Computed values

We ran DFT-LDA on B4 MgS (from an initial WZ structure) and found that its energy difference ΔE with respect to the P42/mnm phase is -33.04 meV/atom.